Relaxed structures from a DFT study of these cases:
- a Ga vacancy with added H near the interface of Al2O3 on GaN(0001)
- a Ga vacancy near the interface of Al2O3 on GaN(0001)

They can include metastable forms and reference structures, such as a clean host or a free molecule. Learned potentials proposed many of the starting structures, and made any amorphous part.

A periodic cell (Al52Ga74H5N75O79, net moment 2 μB), relaxed in r2SCAN:
285
Lattice="11.4785 0 0 -0.4415 11.47 0 -0.3313 -0.3754 23.6772" pbc="T T T"
N 7.861 5.501 0.037
N 0.793 10.092 0.03
N 8.739 2.462 0.106
N 2.525 4.011 0.077
N 10.953 4.791 0.122
N 6.962 8.556 0.146
N 6.539 0.176 0.224
N 0.335 1.693 0.184
N 4.749 6.267 0.165
N 1.684 7.065 0.245
N 3.906 9.368 0.185
N 10.045 7.835 0.286
N 9.153 10.892 0.28
Ga 5.161 1.488 0.668
Ga 2.158 2.2 0.695
Ga 7.355 3.742 0.674
Ga 2.545 10.631 0.737
Ga 8.299 0.737 0.846
Ga 10.473 3.014 0.766
Ga 4.312 4.472 0.751
Ga 1.223 5.247 0.801
Ga 9.576 6.008 0.803
Ga 6.556 6.753 0.771
Ga 3.481 7.575 0.813
Ga 0.342 8.36 0.826
Ga 5.671 9.832 0.821
Ga 10.965 11.342 0.79
Ga 8.683 9.085 0.881
N 5.189 1.448 2.657
N 2.113 2.211 2.662
N 10.502 2.98 2.716
N 7.397 3.734 2.673
N 4.308 4.494 2.712
N 1.228 5.27 2.741
N 6.531 6.791 2.73
N 3.438 7.564 2.747
N 2.542 10.628 2.7
N 10.953 11.381 2.731
N 8.286 0.699 2.772
N 9.614 6.02 2.751
N 0.355 8.335 2.759
N 8.723 9.093 2.8
N 5.652 9.86 2.756
Ga 3.433 0.946 3.328
Ga 0.355 1.706 3.347
Ga 5.642 3.22 3.332
Ga 6.508 0.19 3.365
Ga 8.728 2.489 3.369
Ga 2.548 3.984 3.36
Ga 10.943 4.756 3.389
Ga 7.843 5.504 3.362
Ga 4.763 6.277 3.356
Ga 1.673 7.051 3.393
Ga 10.061 7.809 3.39
Ga 6.958 8.572 3.404
Ga 3.872 9.358 3.358
Ga 0.795 10.116 3.386
Ga 9.176 10.887 3.386
N 6.516 0.182 5.316
N 3.424 0.948 5.284
N 0.352 1.703 5.3
N 8.744 2.47 5.327
N 5.646 3.226 5.293
N 2.54 3.99 5.319
N 10.945 4.754 5.343
N 7.853 5.519 5.314
N 4.76 6.291 5.31
N 1.666 7.051 5.335
N 10.065 7.815 5.333
N 6.965 8.588 5.346
N 3.869 9.353 5.305
N 0.784 10.111 5.33
N 9.179 10.879 5.328
Ga 5.184 1.449 5.945
Ga 4.316 4.501 5.924
Ga 6.532 6.795 5.949
Ga 3.43 7.568 5.948
Ga 2.54 10.631 5.931
Ga -0.085 -0.084 5.958
Ga 8.291 0.679 5.96
Ga 2.104 2.206 5.967
Ga 10.514 2.965 5.979
Ga 7.411 3.739 5.952
Ga 1.226 5.274 5.992
Ga 9.616 6.035 5.971
Ga 0.348 8.338 6.014
Ga 8.748 9.092 5.971
Ga 5.63 9.868 5.956
N 2.722 10.69 7.837
N 11.271 0.041 7.864
N 8.284 0.665 7.915
N 5.176 1.456 7.895
N 2.1 2.211 7.934
N 10.522 2.96 7.944
N 7.418 3.736 7.902
N 4.317 4.509 7.87
N 9.602 6.024 7.922
N 6.541 6.808 7.895
N 3.43 7.564 7.9
N 0.327 8.236 7.911
N 8.758 9.085 7.923
N 5.632 9.873 7.907
N 1.225 5.264 7.966
Ga 8.742 2.446 8.538
Ga 5.64 3.238 8.504
Ga 2.575 3.989 8.544
Ga 4.77 6.296 8.489
Ga 6.98 8.606 8.515
Ga 6.503 0.197 8.552
Ga 3.415 0.96 8.599
Ga 0.369 1.682 8.644
Ga 10.909 4.762 8.578
Ga 7.846 5.526 8.557
Ga 1.671 7.087 8.582
Ga 10.085 7.808 8.589
Ga 3.863 9.333 8.55
Ga 9.186 10.858 8.583
H 0.81 9.912 9.682
N 5.633 3.251 10.43
N 4.781 6.318 10.414
N 6.991 8.66 10.449
N 6.485 0.244 10.501
N 3.397 0.924 10.547
N 8.741 2.446 10.479
N 2.604 3.969 10.509
N 7.812 5.527 10.522
N 3.853 9.368 10.485
N 9.218 10.879 10.527
N 0.351 1.632 10.636
N 10.877 4.741 10.557
N 1.699 7.023 10.573
N 10.067 7.745 10.55
N 0.805 9.992 10.705
Ga 7.394 3.714 11.049
Ga 1.227 5.209 11.005
Ga 10.474 2.927 11.141
Ga 4.38 4.554 11.071
Ga 6.512 6.864 11.073
Ga 3.488 7.579 11.095
Ga 8.775 9.102 11.097
Ga 5.638 9.916 11.059
Ga 8.278 0.664 11.174
Ga 5.153 1.52 11.169
Ga 2.126 2.213 11.219
Ga 2.566 10.614 11.225
Ga 9.53 6.012 11.274
Ga 0.326 8.188 11.292
Ga -0.528 11.28 11.312
H 8.31 0.604 12.708
O 1.099 5.028 12.84
O 6.588 7.384 12.837
O 4.801 1.933 12.942
O 7.317 3.369 12.875
O 4.773 4.777 12.915
O 3.883 7.505 12.895
O 9.078 8.967 12.929
O 5.339 9.992 12.875
O 1.834 2.455 13.056
O 10.392 3.001 13.081
O 9.035 6.131 13.138
O -0.252 10.721 13.106
O 2.565 10.843 13.104
O 0.225 7.85 13.19
Al 5.603 3.309 13.743
Al 8.146 7.674 13.666
Al 0.502 3.592 13.795
Al 5.299 8.378 13.809
Al 8.726 2.903 13.886
Al 4.029 6.061 13.922
Al 4.178 10.89 13.938
Al 0.839 6.371 13.951
Al 10.569 9.211 14.082
Al 1.132 11.155 14.315
Al 2.831 2.413 14.544
O 8.646 1.331 14.751
O -0.294 5.229 14.83
O 2.429 6.194 14.766
Al 9.337 5.735 14.917
O 6.966 8.621 14.856
O 5.526 0.473 15.016
O 4.114 3.605 14.997
O 4.256 9.419 14.974
O 5.084 6.854 15.064
O 9.645 7.626 15.107
O 0.409 0.797 15.176
O 3.029 0.759 15.235
O 6.644 2.981 15.228
O 8.973 4.015 15.187
O 0.712 9.641 15.239
O 9.439 10.248 15.226
Al 10.137 0.506 15.371
O 1.348 3.158 15.369
Al 7.016 1.177 15.593
O 7.528 5.942 15.655
Al 7.955 9.642 15.949
Al 6.5 7.318 16.129
Al 7.458 4.223 16.292
Al 4.49 0.846 16.503
Al 2.42 6.496 16.513
Al 0.616 1.976 16.64
Al -0.162 5.062 16.635
O 7.246 11.097 16.561
Al 4.343 3.969 16.727
Al 4.069 9.162 16.664
O 10.316 1.44 16.848
O 2.582 8.223 16.846
O 0.744 6.495 16.899
Al 0.976 9.113 16.894
O 9.728 5.827 16.963
Al 9.619 7.613 17.023
O 7.967 8.273 17.087
O 6.14 1.446 17.209
O 3.808 2.377 17.284
O 5.325 8.058 17.35
O 5.92 4.53 17.37
O 3.228 5.22 17.417
O 10.768 8.905 17.437
O -0.023 3.553 17.514
O 3.971 10.758 17.46
O 8.498 3.823 17.776
Al 9.555 2.464 18.032
Al 7.139 0.374 18.082
O 1.5 1.396 18.119
O 1.555 9.864 18.477
Al 9.056 5.365 18.698
O 8.486 1.194 18.764
Al 3.299 2.329 18.975
O 9.694 7.229 19.004
Al 5.068 7.682 19.065
Al 10.263 9.306 19.12
Al 1.525 -0.015 19.21
Al 5.89 4.644 19.201
O 2.129 3.683 19.347
O 8.673 10.127 19.349
O 5.899 10.8 19.253
O -0.637 11.023 19.313
Al 0.304 3.472 19.39
O 10.703 4.965 19.45
Al 2.924 5.325 19.375
O 4.645 6.016 19.422
O 3.743 8.817 19.422
Al 4.085 10.658 19.36
O 10.557 2.2 19.509
O 1.671 6.648 19.458
O 3.391 0.611 19.599
Al 9.855 0.504 19.68
O 4.805 3.277 19.671
O 7.532 5.214 19.706
Al 1.94 8.451 19.651
Al -0.197 6.671 19.816
O 6.496 8.097 19.936
Al 7.106 9.692 19.865
O 0.112 8.508 20.079
O 1.576 -0.274 21.137
O 6.728 2.09 21.34
O 0.533 3.628 21.312
O 3.041 5.141 21.301
O 3.974 10.626 21.323
O 9.317 0.631 21.412
O 3.4 2.292 21.548
O 5.803 4.776 21.529
O 2.037 8.656 21.47
Al 5.237 2.945 21.556
O 8.96 3.861 21.578
O 10.783 6.322 21.557
O 7.235 9.762 21.634
Al 3.162 0.463 21.676
Al 7.6 5.135 21.651
O 8.019 6.924 21.723
O 4.826 7.646 21.74
O 10.02 9.266 21.734
Al 0.472 9.596 21.762
Al 8.344 2.137 21.896
Al 2.231 3.649 21.868
Al 10.605 4.524 21.918
Al 6.628 8.071 21.887
Al 4.475 5.9 21.982
Al 3.662 9.008 22.01
Al 9.626 7.529 22.139
Al 8.758 10.48 22.141
H -0.019 1.299 22.839
H 6.244 -0.228 22.88
H 1.349 6.714 22.902
N 3.092 0.516 23.647
N 5.26 2.87 23.646

A periodic cell (Al52Ga74H5N75O79, net moment 2 μB), relaxed in r2SCAN:
285
Lattice="11.4785 0 0 -0.4415 11.47 0 -0.3313 -0.3754 23.6772" pbc="T T T"
N 7.865 5.503 0.035
N 0.796 10.094 0.028
N 8.743 2.463 0.104
N 2.528 4.012 0.076
N 10.957 4.792 0.119
N 6.965 8.558 0.144
N 6.541 0.178 0.223
N 0.338 1.694 0.183
N 4.751 6.269 0.164
N 1.687 7.067 0.243
N 3.908 9.37 0.185
N 10.048 7.837 0.284
N 9.156 10.893 0.278
Ga 5.163 1.49 0.667
Ga 2.161 2.201 0.694
Ga 7.358 3.744 0.672
Ga 4.314 4.474 0.749
Ga 2.547 10.633 0.737
Ga 8.301 0.738 0.843
Ga 10.477 3.016 0.764
Ga 1.226 5.25 0.799
Ga 9.579 6.01 0.801
Ga 6.558 6.755 0.769
Ga 3.483 7.577 0.813
Ga 0.345 8.362 0.825
Ga 5.673 9.833 0.82
Ga 10.968 11.343 0.789
Ga 8.687 9.086 0.878
N 5.189 1.45 2.656
N 2.116 2.213 2.662
N 10.503 2.983 2.714
N 7.399 3.736 2.67
N 4.309 4.497 2.71
N 1.229 5.273 2.739
N 9.615 6.023 2.749
N 6.532 6.793 2.728
N 3.439 7.568 2.748
N 2.544 10.63 2.701
N 10.955 11.383 2.73
N 8.288 0.701 2.769
N 0.356 8.337 2.757
N 8.724 9.094 2.797
N 5.653 9.862 2.755
Ga 3.435 0.947 3.329
Ga 0.357 1.709 3.343
Ga 5.643 3.223 3.329
Ga 6.509 0.192 3.362
Ga 8.73 2.492 3.366
Ga 2.549 3.987 3.358
Ga 10.945 4.759 3.387
Ga 7.844 5.506 3.359
Ga 4.764 6.28 3.355
Ga 1.673 7.054 3.395
Ga 10.063 7.811 3.39
Ga 6.959 8.573 3.402
Ga 3.874 9.361 3.36
Ga 0.796 10.116 3.39
Ga 9.176 10.888 3.381
N 6.518 0.186 5.312
N 3.427 0.948 5.289
N 0.352 1.707 5.297
N 8.744 2.473 5.323
N 5.646 3.229 5.29
N 2.54 3.992 5.317
N 10.945 4.758 5.34
N 7.852 5.521 5.31
N 4.759 6.295 5.309
N 1.665 7.054 5.335
N 10.065 7.817 5.331
N 6.966 8.59 5.344
N 3.871 9.359 5.31
N 0.787 10.113 5.333
N 9.177 10.881 5.324
Ga 11.392 -0.082 5.944
Ga 5.188 1.453 5.942
Ga 7.411 3.742 5.948
Ga 4.316 4.504 5.922
Ga 6.531 6.796 5.947
Ga 3.428 7.571 5.949
Ga 2.548 10.635 5.928
Ga 8.291 0.682 5.955
Ga 2.105 2.209 5.964
Ga 10.513 2.971 5.973
Ga 1.226 5.278 5.993
Ga 9.615 6.038 5.97
Ga 0.344 8.337 6.033
Ga 8.749 9.092 5.968
Ga 5.636 9.871 5.954
N 11.253 0.059 7.855
N 8.28 0.669 7.91
N 5.168 1.449 7.893
N 2.103 2.207 7.931
N 10.518 2.964 7.937
N 7.413 3.736 7.898
N 4.316 4.511 7.867
N 9.596 6.024 7.919
N 6.536 6.81 7.892
N 3.425 7.573 7.901
N 0.329 8.273 7.928
N 8.755 9.085 7.919
N 5.626 9.879 7.904
N 2.596 10.654 7.879
N 1.225 5.264 7.965
H 1.67 10.329 8.177
Ga 8.738 2.45 8.533
Ga 5.635 3.234 8.498
Ga 2.573 3.99 8.54
Ga 4.764 6.3 8.485
Ga 6.977 8.609 8.508
Ga 3.869 9.344 8.541
Ga 6.503 0.201 8.55
Ga 3.419 0.95 8.592
Ga 0.367 1.698 8.636
Ga 10.908 4.77 8.571
Ga 7.843 5.528 8.552
Ga 1.653 7.102 8.577
Ga 10.1 7.813 8.58
Ga 9.175 10.855 8.574
N 5.629 3.251 10.425
N 4.778 6.32 10.41
N 6.992 8.661 10.442
N 6.48 0.247 10.5
N 3.395 0.919 10.544
N 8.737 2.448 10.474
N 2.603 3.967 10.506
N 7.808 5.526 10.517
N 10.062 7.741 10.545
N 3.853 9.372 10.481
N 9.205 10.881 10.518
N 0.347 1.645 10.624
N 10.875 4.744 10.552
N 1.698 7.02 10.571
N 0.8 9.994 10.911
Ga 7.389 3.716 11.045
Ga 1.227 5.207 11.001
Ga 10.467 2.937 11.135
Ga 4.378 4.556 11.066
Ga 6.511 6.864 11.065
Ga 3.484 7.581 11.091
Ga 8.778 9.099 11.091
Ga 5.642 9.915 11.051
Ga 8.27 0.67 11.171
Ga 5.148 1.524 11.169
Ga 2.127 2.212 11.214
Ga 2.582 10.617 11.247
Ga -0.111 -0.161 11.279
Ga 9.526 6.011 11.268
Ga 0.32 8.171 11.288
H 8.318 0.607 12.704
O 1.101 5.018 12.837
O 6.597 7.378 12.83
O 4.795 1.947 12.94
O 7.316 3.369 12.871
O 4.774 4.78 12.91
O 3.889 7.506 12.892
O 9.088 8.966 12.923
O 5.362 9.982 12.872
O 1.834 2.446 13.052
O 10.39 2.997 13.075
O 9.039 6.127 13.136
O -0.229 10.721 13.087
O 2.599 10.86 13.129
O 0.218 7.832 13.2
Al 5.604 3.316 13.74
Al 8.154 7.671 13.659
Al 0.501 3.583 13.79
Al 5.314 8.364 13.804
Al 8.725 2.903 13.881
Al 4.031 6.061 13.918
Al 4.212 10.87 13.938
Al 0.84 6.358 13.951
Al 10.581 9.193 14.08
Al 1.154 11.165 14.322
Al 2.837 2.418 14.539
O 8.642 1.331 14.746
O -0.294 5.22 14.829
O 2.433 6.191 14.763
Al 9.34 5.732 14.916
O 6.976 8.614 14.85
O 5.519 0.479 15.013
O 4.116 3.612 14.996
O 4.281 9.409 14.976
O 5.093 6.847 15.059
O 9.651 7.624 15.106
O 0.4 0.799 15.151
O 6.643 2.982 15.227
O 8.974 4.011 15.184
O 0.719 9.648 15.235
O 9.446 10.247 15.212
O 3.012 0.777 15.26
Al 10.133 0.506 15.367
O 1.35 3.158 15.363
Al 7.014 1.179 15.59
O 7.534 5.939 15.656
Al 7.964 9.639 15.94
Al 6.507 7.315 16.127
Al 7.461 4.22 16.291
Al 4.484 0.85 16.505
Al 2.423 6.496 16.509
Al 0.622 1.973 16.63
Al -0.157 5.059 16.632
O 7.25 11.093 16.55
Al 4.347 3.974 16.727
Al 4.076 9.159 16.665
O 10.321 1.437 16.841
O 2.587 8.224 16.838
O 0.747 6.493 16.894
Al 0.982 9.116 16.89
O 9.733 5.824 16.961
Al 9.625 7.61 17.022
O 7.974 8.274 17.084
O 6.143 1.441 17.207
O 3.817 2.383 17.291
O 5.331 8.052 17.349
O 5.924 4.531 17.371
O 3.232 5.223 17.417
O 10.773 8.905 17.432
O -0.019 3.549 17.51
O 3.974 10.756 17.456
O 8.503 3.82 17.774
Al 9.562 2.461 18.027
Al 7.145 0.368 18.074
O 1.5 1.39 18.108
O 1.559 9.863 18.474
Al 9.062 5.362 18.695
O 8.491 1.19 18.756
Al 3.314 2.334 18.983
O 9.7 7.229 19
Al 5.072 7.68 19.065
Al 10.268 9.305 19.116
Al 1.529 -0.014 19.204
Al 5.896 4.645 19.201
O 5.904 10.797 19.247
O 2.135 3.681 19.345
O 8.677 10.125 19.346
O -0.633 11.022 19.31
Al 0.31 3.47 19.386
O 10.71 4.964 19.445
Al 2.927 5.326 19.373
O 4.649 6.015 19.423
O 3.746 8.816 19.417
Al 4.089 10.658 19.357
O 10.561 2.199 19.506
O 1.675 6.648 19.455
O 3.396 0.612 19.595
Al 1.943 8.452 19.649
Al 9.859 0.503 19.677
O 4.815 3.278 19.674
O 7.538 5.214 19.704
Al -0.194 6.671 19.814
O 6.5 8.097 19.935
Al 7.111 9.69 19.863
O 0.115 8.507 20.076
O 1.58 -0.273 21.133
O 6.733 2.09 21.34
O 0.537 3.627 21.309
O 3.044 5.141 21.299
O 3.977 10.627 21.32
O 9.32 0.632 21.409
O 3.403 2.292 21.544
O 5.808 4.779 21.529
O 2.041 8.657 21.468
Al 5.243 2.946 21.558
O 8.964 3.862 21.577
O 10.786 6.322 21.554
O 7.239 9.763 21.632
Al 3.165 0.463 21.674
Al 7.605 5.137 21.651
O 8.023 6.925 21.722
O 4.829 7.648 21.738
O 10.024 9.267 21.732
Al 0.475 9.598 21.76
Al 8.349 2.137 21.894
Al 2.234 3.649 21.866
Al 10.609 4.524 21.916
Al 6.632 8.072 21.886
Al 4.478 5.901 21.98
Al 3.665 9.009 22.009
Al 9.631 7.53 22.137
Al 8.762 10.481 22.139
H -0.015 1.299 22.839
H 6.245 -0.227 22.879
H 1.353 6.716 22.9
N 3.095 0.517 23.645
N 5.262 2.872 23.644

A periodic cell (Al52Ga74H5N75O79, charge +2, net moment 2 μB), relaxed in r2SCAN:
285
Lattice="11.4785 0 0 -0.4415 11.47 0 -0.3313 -0.3754 23.6772" pbc="T T T"
N 7.869 5.505 0.042
N 0.799 10.098 0.033
N 8.747 2.466 0.112
N 2.534 4.013 0.069
N 10.961 4.793 0.124
N 6.965 8.56 0.149
N 6.542 0.181 0.224
N 0.34 1.698 0.186
N 4.753 6.273 0.165
N 1.688 7.072 0.247
N 3.909 9.374 0.188
N 10.051 7.841 0.291
N 9.158 10.898 0.281
Ga 5.164 1.492 0.661
Ga 2.162 2.205 0.685
Ga 7.362 3.747 0.669
Ga 4.316 4.479 0.744
Ga 2.549 10.638 0.732
Ga 8.3 0.741 0.839
Ga 10.479 3.019 0.763
Ga 1.232 5.252 0.788
Ga 9.582 6.012 0.796
Ga 6.559 6.757 0.767
Ga 3.486 7.582 0.807
Ga 0.347 8.367 0.823
Ga 5.674 9.838 0.817
Ga 10.969 11.348 0.785
Ga 8.685 9.091 0.873
N 5.182 1.458 2.655
N 2.11 2.221 2.661
N 10.497 2.991 2.717
N 7.39 3.745 2.672
N 4.304 4.506 2.71
N 1.226 5.279 2.735
N 9.607 6.029 2.749
N 6.526 6.801 2.731
N 3.435 7.577 2.748
N 2.538 10.638 2.706
N 10.948 11.392 2.736
N 8.278 0.708 2.771
N 0.351 8.345 2.765
N 8.714 9.103 2.8
N 5.645 9.87 2.758
Ga 3.43 0.957 3.318
Ga 0.351 1.721 3.33
Ga 5.635 3.231 3.32
Ga 2.545 3.995 3.345
Ga 7.835 5.514 3.349
Ga 4.758 6.288 3.348
Ga 6.498 0.2 3.354
Ga 8.719 2.501 3.352
Ga 10.939 4.77 3.37
Ga 1.674 7.057 3.372
Ga 10.049 7.817 3.364
Ga 6.947 8.582 3.394
Ga 3.868 9.369 3.353
Ga 0.79 10.129 3.373
Ga 9.165 10.898 3.369
N 6.496 0.197 5.314
N 3.412 0.959 5.286
N 0.339 1.726 5.297
N 8.725 2.487 5.317
N 5.629 3.241 5.29
N 2.529 4.008 5.313
N 10.933 4.778 5.334
N 7.836 5.535 5.31
N 4.744 6.312 5.312
N 1.657 7.062 5.329
N 10.045 7.827 5.323
N 6.948 8.605 5.347
N 3.855 9.371 5.316
N 0.771 10.129 5.346
N 9.158 10.895 5.327
Ga 11.368 -0.056 5.912
Ga 8.265 0.702 5.933
Ga 5.171 1.468 5.934
Ga 2.098 2.227 5.943
Ga 10.49 2.993 5.942
Ga 7.391 3.756 5.935
Ga 4.305 4.52 5.911
Ga 9.595 6.045 5.948
Ga 6.516 6.811 5.939
Ga 3.419 7.585 5.943
Ga 0.33 8.34 5.927
Ga 8.727 9.103 5.948
Ga 2.543 10.653 5.916
Ga 1.214 5.284 5.972
Ga 5.618 9.886 5.952
N 11.208 0.103 7.849
N 8.246 0.693 7.9
N 5.139 1.467 7.894
N 2.092 2.233 7.92
N 10.483 3.002 7.913
N 7.389 3.756 7.893
N 4.301 4.535 7.863
N 9.58 6.045 7.911
N 6.52 6.831 7.894
N 3.405 7.597 7.911
N 0.273 8.127 7.867
N 8.734 9.098 7.913
N 5.594 9.898 7.918
N 2.562 10.67 7.882
N 1.201 5.286 7.96
H 1.623 10.394 8.175
Ga 8.709 2.474 8.519
Ga 5.612 3.251 8.493
Ga 2.568 4.013 8.531
Ga 7.815 5.538 8.547
Ga 4.753 6.317 8.485
Ga 6.945 8.627 8.509
Ga 9.108 10.874 8.542
Ga 6.466 0.223 8.554
Ga 3.399 0.971 8.595
Ga 0.346 1.774 8.578
Ga 10.885 4.79 8.569
Ga 1.69 7.064 8.614
Ga 10.002 7.806 8.613
Ga 3.84 9.367 8.561
N 5.599 3.262 10.422
N 4.755 6.347 10.411
N 6.976 8.682 10.447
N 6.436 0.267 10.511
N 8.712 2.462 10.46
N 2.586 4.005 10.493
N 10.857 4.775 10.546
N 7.794 5.537 10.514
N 3.787 9.402 10.511
N 9.156 10.887 10.491
N 3.347 0.918 10.555
N 0.329 1.719 10.561
N 1.664 7.073 10.599
N 10.049 7.766 10.562
Ga 7.359 3.727 11.043
Ga 1.205 5.227 11.019
Ga 11.293 -0.031 11.074
Ga 10.426 2.981 11.131
Ga 4.365 4.578 11.071
Ga 6.495 6.875 11.058
Ga 3.473 7.599 11.128
Ga 8.756 9.113 11.131
Ga 5.617 9.928 11.055
Ga 8.219 0.702 11.168
Ga 5.103 1.55 11.188
Ga 2.115 2.252 11.195
Ga 9.503 6.013 11.286
Ga 0.271 8.148 11.408
Ga 2.576 10.651 11.358
N 0.681 10.072 11.468
H 8.327 0.577 12.692
O 1.09 4.995 12.842
O 6.623 7.359 12.821
O 0.073 10.621 12.802
O 7.298 3.347 12.859
O 4.786 4.788 12.902
O 3.905 7.505 12.914
O 9.15 8.934 12.948
O 5.422 9.948 12.88
O 4.715 2 12.954
O 1.83 2.433 13.015
O 10.37 2.983 13.053
O 9.061 6.111 13.154
O 2.697 10.852 13.214
O 0.219 7.768 13.279
Al 8.165 7.641 13.667
Al 5.602 3.329 13.756
Al 0.493 3.537 13.787
Al 5.358 8.324 13.824
Al 8.703 2.887 13.882
Al 4.052 6.046 13.933
Al 0.86 6.29 14.011
Al 4.31 10.81 13.974
Al 10.58 9.011 14.235
Al 1.271 11.153 14.39
Al 2.889 2.403 14.474
O 8.627 1.299 14.715
O 2.466 6.149 14.771
O 7.017 8.579 14.848
O 0.363 0.739 14.949
O -0.283 5.157 14.85
Al 9.355 5.694 14.95
O 5.502 0.508 15.012
O 4.129 3.619 15.004
O 4.366 9.379 15.011
O 5.131 6.821 15.059
O 9.686 7.595 15.141
O 6.655 2.972 15.221
O 8.974 3.98 15.186
O 0.704 9.623 15.224
O 9.467 10.219 15.187
Al 10.128 0.489 15.321
O 2.979 0.794 15.31
O 1.378 3.103 15.32
Al 7.014 1.17 15.594
O 7.562 5.923 15.662
Al 7.982 9.619 15.947
Al 6.53 7.291 16.151
Al 7.468 4.2 16.304
Al 4.48 0.858 16.537
Al 2.452 6.499 16.51
O 7.255 11.075 16.528
Al 0.667 1.959 16.584
Al 4.347 3.971 16.74
Al -0.126 5.065 16.658
Al 4.111 9.15 16.699
O 10.373 1.457 16.754
O 0.751 6.547 16.813
O 2.615 8.225 16.809
Al 0.985 9.057 16.898
O 9.751 5.797 16.964
Al 9.626 7.579 17.089
O 7.983 8.256 17.09
O 6.161 1.429 17.209
O 3.839 2.388 17.331
O 5.934 4.529 17.372
O 3.225 5.217 17.426
O 5.35 8.023 17.363
O 10.766 8.899 17.433
O 0.049 3.545 17.499
O 3.99 10.753 17.463
O 8.526 3.791 17.773
O 1.493 1.302 18.014
Al 9.606 2.436 17.987
Al 7.167 0.349 18.067
O 1.561 9.826 18.465
O 8.542 1.159 18.701
Al 9.079 5.32 18.707
Al 3.411 2.345 19.048
O 9.707 7.198 18.995
Al 5.084 7.667 19.084
Al 10.287 9.316 19.124
Al 1.546 -0.029 19.169
Al 5.92 4.647 19.206
O 5.922 10.79 19.246
O -0.616 11.015 19.317
Al 0.338 3.457 19.381
O 2.169 3.648 19.36
O 10.74 4.952 19.431
Al 2.932 5.319 19.379
O 4.658 6 19.427
O 1.674 6.638 19.431
O 3.755 8.808 19.41
O 8.691 10.112 19.35
Al 4.107 10.652 19.369
O 10.593 2.184 19.473
O 3.404 0.605 19.585
Al 9.881 0.5 19.68
O 4.874 3.27 19.696
O 7.558 5.203 19.708
Al 1.949 8.441 19.657
Al -0.189 6.66 19.826
O 6.515 8.089 19.944
Al 7.125 9.683 19.871
O 0.117 8.492 20.08
O 1.596 -0.284 21.123
O 0.544 3.619 21.305
O 3.049 5.142 21.297
O 3.985 10.622 21.317
O 9.334 0.635 21.406
O 6.747 2.073 21.355
O 3.421 2.288 21.525
O 5.822 4.782 21.542
O 2.046 8.645 21.471
Al 5.271 2.946 21.581
O 8.975 3.857 21.579
O 10.785 6.311 21.556
O 7.248 9.762 21.639
Al 3.169 0.457 21.669
Al 7.618 5.138 21.658
O 8.031 6.925 21.729
O 4.834 7.647 21.737
O 10.035 9.268 21.738
Al 0.482 9.599 21.76
Al 8.362 2.135 21.901
Al 2.244 3.643 21.856
Al 10.619 4.514 21.921
Al 6.639 8.071 21.889
Al 4.485 5.9 21.979
Al 3.67 9.006 22.011
Al 9.638 7.53 22.141
Al 8.771 10.483 22.139
H -0.017 1.303 22.841
H 6.248 -0.223 22.88
H 1.355 6.726 22.903
N 3.097 0.521 23.643
N 5.266 2.875 23.649
